OFR2 predicts that CGeSi$_{3}$ (C2/m) (16 GPa) has a calculated energy gap of 0.00 eV.
PBEsol gives Rh$_{3}$Zn$_{2}$Sb (P-3m1) (uniaxial [11-20] strain of -1.6%) a calculated energy gap of 0.00 eV.
PBEsol predicts that plutonium monosilicide (Fm-3m) (remark: not the ground state) has a calculated energy gap of 0.00 eV.
GW (G0W0@r²SCAN) gives InAl$_{3}$AsPSb$_{2}$ (I2$_{1}$2$_{1}$2$_{1}$) a calculated energy gap of 1.80 eV.
PBEsol predicts that Mo$_{4}$Cr$_{3}$WMn$_{4}$Al$_{4}$ (P-43m) has a calculated energy gap of 0.00 eV.
HSE06+D3 gives InGaCl$_{6}$ (C2) (at the lattice parameters of InAlCl$_{6}$) a calculated energy gap of 5.22 eV.
WC gives MoNi$_{4}$Cu (I422) a calculated energy gap of 0.00 eV.
LMBJ gives Pb$_{3}$ZnTe$_{4}$ (P-43m) a calculated energy gap of 0.61 eV.
r2SCAN gives V$_{3}$Mn$_{4}$Si (R-3m) (uniaxial [1-100] strain of +2%) (remark: doubtful) a calculated energy gap of 0.00 eV.
HSE06 predicts that PdGe$_{2}$ (Cmce) (+4.5% strain along [001], no Poisson relaxation) has a calculated energy gap of 0.00 eV.
evGW0@r²SCAN gives gold(III) chloride (P2$_{1}$/c) a calculated energy gap of 3.53 eV.
HSE06 gives GaTeS (P2$_{1}$/c) a calculated energy gap of 0.46 eV.
mBEEF gives Pb$_{2}$CdSn$_{2}$S$_{5}$ (R-3m) (biaxially strained by +1% in the (0001) plane) a calculated energy gap of 0.64 eV.
PBEsol gives Cu4In2Al2S6TeSe (P1) (at 2 GPa) a calculated energy gap of 0.65 eV.
HSE06 gives Nb$_{3}$Ru$_{4}$In (R-3m) a calculated energy gap of 0.00 eV.
HSEsol gives Nb$_{2}$Ta$_{2}$S$_{7}$Te (Pm) a calculated energy gap of 0.00 eV.